DFT results

1. Al₃Pd₂Y in P6/mmm, -1.5% equibiaxial strain in (101̄0): HISS lowest zone-center optical phonon frequency (negative if imaginary) 134.5 cm⁻¹
2. As₂Mg₂NaRb in P4mm: HSE06 lowest zone-center optical phonon frequency (negative if imaginary) 72.25 cm⁻¹
3. MgNiScZn in F4̄3m: HISS lowest zone-center optical phonon frequency (negative if imaginary) 87.62 cm⁻¹
4. L12 Fe₃Ga in Pm3̄m, -2% equibiaxial strain in (001): HSE06 lowest zone-center optical phonon frequency (negative if imaginary) 179.6 cm⁻¹
5. Al₃CuTi₂ in R3̄m, +1.5% equibiaxial strain in (112̄0): r²SCAN lowest zone-center optical phonon frequency (negative if imaginary) 120.8 cm⁻¹
6. MgS₃Se₂Zn₄ in R3m: r²SCAN lowest zone-center optical phonon frequency (negative if imaginary) 40.75 cm⁻¹, mean phonon thermal conductivity κ_ph at a temperature of 300 K 11.74 W/m-K, in-plane (⊥ c) lattice thermal conductivity at 300 K 13.28 W/m-K, isotopically pure lattice thermal conductivity κ_pure at 300 K, averaged over x, y and z 12.41 W/m-K
7. silicon carbide in P3m1: BEEF-vdW lowest zone-center optical phonon frequency (negative if imaginary) 166.8 cm⁻¹
8. BrClH₂O₂PbSr in Cm, ε_[100] = +3%, uniaxial: r²SCAN lowest zone-center optical phonon frequency (negative if imaginary) 47.29 cm⁻¹, mean electronic dielectric constant ε_∞ 3.491, static refractive index n(0) averaged over directions 1.868
9. AuGa₂Ti in P4/mmm: HSE06 lowest zone-center optical phonon frequency (negative if imaginary) 84.40 cm⁻¹
10. AsCd₂Ge₂P₃ in C2: PET-MAD-S 1.6 (machine-learned potential) lowest zone-center optical phonon frequency (negative if imaginary) 60.78 cm⁻¹
11. CaMgSi in P63mc: GGA-PBEsol lowest zone-center optical phonon frequency (negative if imaginary) 140.9 cm⁻¹
12. NaAcSeTe in R3m: GGA-PBEsol lowest zone-center optical phonon frequency (negative if imaginary) 84.10 cm⁻¹, mean electronic dielectric constant ε_∞ 6.401, static refractive index n(0) averaged over directions 2.530, optical anisotropy Δn (n_e − n_o) -0.258
13. Br₂I₄Na₂Th in C2/m: PET-MAD-S 1.6 (machine-learned potential) lowest zone-center optical phonon frequency (negative if imaginary) 26.35 cm⁻¹
14. AgF₆Te in Fm3̄m, +0.8% equibiaxial strain in (111): HISS lowest zone-center optical phonon frequency (negative if imaginary) 34.91 cm⁻¹
15. CsNaMoCl6 in P312: SevenNet-0 (machine-learned potential) (remark: doubtful: it relaxed to a cell whose proportions differ from the given one's by over 8%) lowest zone-center optical phonon frequency (negative if imaginary) 10.55 cm⁻¹
16. Sn2CGe in P-4m2: r²SCAN lowest zone-center optical phonon frequency (negative if imaginary) 47.30 cm⁻¹
17. CaAg2Se2 in P-3m1: vdW-DF-C09 lowest zone-center optical phonon frequency (negative if imaginary) 74.12 cm⁻¹
18. VHfS4 in P-6m2: rVV10 lowest zone-center optical phonon frequency (negative if imaginary) 23.24 cm⁻¹
19. TaSi in I41md: r²SCAN lowest zone-center optical phonon frequency (negative if imaginary) 102.3 cm⁻¹
20. AgGa₂Pt₂ in P3̄m1: HSE06 lowest zone-center optical phonon frequency (negative if imaginary) 70.15 cm⁻¹
21. Ba₂LuO₆Zr in C2/m: MACE-MPA-0 (machine-learned potential) lowest zone-center optical phonon frequency (negative if imaginary) -34.08 cm⁻¹
22. RuSiY in P4/nmm, in the YFeSi lattice: HSE06 lowest zone-center optical phonon frequency (negative if imaginary) 156.2 cm⁻¹
23. MgScGe2 in P4/mmm: r²SCAN lowest zone-center optical phonon frequency (negative if imaginary) 116.0 cm⁻¹
24. GeNi₂SbY in I4mm: GGA-PBEsol lowest zone-center optical phonon frequency (negative if imaginary) 32.01 cm⁻¹